DFT results

formula, symmetry, theory, result
Y2MgSe4, Pnma, r2SCAN+rVV10, electron effective mass along the b axis 0.31 m_e; electron effective mass me* along the a direction 1.1 m_e; electron effective mass along the c axis 2.5 m_e
Sr2FeSbO6, P-1, r2SCAN+U, me* at 8° from b 1.8 m_e; effective mass mn* for electrons 8° away from the c axis 1.9 m_e; effective mass of electrons at an angle of 3° to the normal of the (100) plane 5.1 m_e